DFT results

Compound	Space group	Method	r2SCAN band gap with spin-orbit coupling [eV]
monoclinic ZrSi₂O₆	C2/c, #15	r2SCAN + spin-orbit coupling	5.59
LiBiI4	P2/m	r2SCAN + spin-orbit coupling	1.35